DFT results

We ran DFT-HSE06 on tetragonal Ca2Cr2O5 (P4/mmm) (on the lattice of Ca2Ti2O5) (remark: doubtful) and found that its calculated bandgap energy is 0.9 eV.
We ran DFT-PBEsol on Ga2AlNAs2 (P-3m1) and found that its atomic volume is 15 Å³/atom.